With PBE0@PBE, we obtain for an InGaO3(0001) slab (R-3) (9.5 Å film) an electron affinity of 4.1 eV.
With r2SCAN, we obtain for a nanosheet of WSSe (remark: doubtful) an electron affinity of 3.3 eV.